DFT results

We ran HSE on a (110) slab of ScAu (thickness ≈ 14 Å, Ti substituted for the outermost Sc) and found that its magnetic moment per atom is 0.35 μ_B/atom. When BaNiO2 (space group P3121) is calculated with HSE, the magnetic moment per atom is 0.50 μ_B/atom. When the (101) surface of Fe₈Si (space group I4/mmm) (12.5 Å thin film) is calculated with HSE, the magnetic moment per atom is 2.51 μ_B/atom. We ran HISS on the (110) surface of orthorhombic barium vanadium sulfide (17.2 Å thin film) and found that its magnetic moment per atom is 0.20 μ_B/atom. We ran GGA-PBEsol on the (100) surface of O'3-NaNiO2 (space group C2/m) (10.0 Å film) and found that its magnetic moment per atom is 0.25 μ_B/atom. We ran GGA-PBEsol on the (001) surface of Nb₂Co₇ (space group C2/m) (17.5 Å thin film) and found that its magnetic moment per atom is 0.71 μ_B/atom. We ran GGA-PBEsol on the (010) surface of Ca₂Fe₂Ge₂N (space group C2/m) (5.9 Å thin film) and found that its magnetic moment per atom is 0.24 μ_B/atom. When SrMgCuF₈ (space group Cm) is calculated with HSE, the magnetic moment per atom is 0.09 μ_B/atom. We ran r²SCAN on a (101̄0) slab of Ti₃Pd₃Ge₂Si (thickness ≈ 11 Å, indices referred to the ordered cell, Sn substituted for the outermost Ge) and found that its magnetic moment per atom is 0.22 μ_B/atom. We ran r²SCAN+rVV10 on the (010) surface of Pt6Ni5Si (space group Cmmm) (11.5 Å film) and found that its magnetic moment per atom is 0.47 μ_B/atom. We ran GGA-PBEsol on the (110) surface of Hf₂VZn (space group P4/mmm) (16.2 Å thin film) (remark: doubtful) and found that its magnetic moment per atom is 0.10 μ_B/atom. When Ti₆MoCo₅ (space group Immm) is calculated with GGA-PBEsol, the magnetic moment per atom is 0.17 μ_B/atom. When the (110) surface of MoFe₄ (space group I4/m) (13.5 Å thin film) is calculated with r²SCAN (remark: doubtful), the magnetic moment per atom is 1.90 μ_B/atom. When RbTiSe₂ (space group C2/c) is calculated with r²SCAN, the magnetic moment per atom is 0.25 μ_B/atom. We ran LDA on a sheet of V2CdBr6 (space group C2/m) (1 layer) (remark: not the ground state) and found that its magnetic moment per atom is 0.67 μ_B/atom. We ran BEEF-vdW on FePdNi₂B₂ (space group Fmm2) and found that its magnetic moment per atom is 0.37 μ_B/atom.